{"compound": "SrZrO3", "space_group": "R-3c", "method": "r²SCAN", "magnetic moment [μB per atom]": 0.00}
{"compound": "BaAgPb", "space_group": "P6_3/mmc, hexagonal", "method": "r²SCAN", "shear modulus [GPa]": 15, "Young's modulus [GPa]": 40}
{"compound": "beta-Fe2O(PO4)", "space_group": "I4_1/amd, tetragonal", "method": "r2SCANh", "magnetic moment [μB per atom]": 0.00}
{"compound": "RbSrAlF6", "space_group": "I-4, tetragonal", "method": "HSE", "volume [Å³ per atom]": 15.4}
{"compound": "CuB9N9I", "space_group": "P-6", "method": "r²SCAN", "electronic permittivity by r2SCAN": 4.16}
{"compound": "LuAl(BO3)2", "space_group": "R-3, rhombohedral", "method": "GW (G0W0 from r2SCAN)", "computed band gap [eV]": 9.13}
{"compound": "HgHfF6", "space_group": "R-3, rhombohedral", "method": "r2SCAN+rVV10", "magnetic moment [μB per atom]": 0.00}
{"compound": "cubic CsK2Sb", "method": "HSE", "computed band gap [eV]": 1.77, "experiment": "band gap = 1.0 eV"}